## a Ge dangling bond (backed by two Ge and one O) near the interface of HfO2 on Ge(001), 0.4 Å into the Ge from interface 2, the lower (001) face of Ge against HfO2, total charge 0, reaction: Ge-H + H′2 → Ge-H′ + HH′
HISS results
remark: one path at one site in one model; an end point may not be fully relaxed; the path dips below its start; not checked against measurements
energy of the initial state with respect to a lone neutral passivated site and a free H$_2$ molecule: 0.57 eV

## •N=Si2 center near the Si$_3$N$_4$ interface with polar Al$_{0.25}$Ga$_{0.75}$N surfaces, 2.4 Å into the amorphous Si3N4 from interface 2, the N face, (000-1), of Al0.25Ga0.75N against Si3N4, total charge 0, reaction: N-H + H′2 → N-H′ + HH′
HSE06 results
remark: one path at one site in one model; an end point may not be fully relaxed; not checked against measurements
energy of the initial state with respect to a lone neutral passivated site and a free H$_2$ molecule: 0.41 eV

## near-interface O dangling bond back-bonded to three Hf for amorphous HfO$_2$ on monolayer MoS$_2$, 1.4 Å into the amorphous HfO2 from interface 2, total charge 0, reaction: O-H + H′2 → O-H′ + HH′
HSE06+D3(BJ) results
remark: one path at one site in one model; not checked against measurements
energy of the initial state with respect to a lone neutral passivated site and a free H$_2$ molecule: 0.22 eV
final-state energy relative to the isolated neutral passivated site and gas-phase H$_2$: 0.22 eV